Computed values

With r²SCAN+D3(BJ), we obtain for a Sc atom occupying a Ge lattice site in MgAgAs-type GePtTi (1 in every 8 substituted) a total spin magnetic moment of the cell of 1 μB and a maximum site-projected spin moment of 0.425 μB.

With HSE, we obtain for a Cd atom occupying an In lattice site in AgIn₂MnTe₄ [I4̄2m, No. 121] (1 in every 8 substituted) a total spin magnetic moment of the cell of 17.75 μB and a maximum site-projected spin moment of 4.445 μB.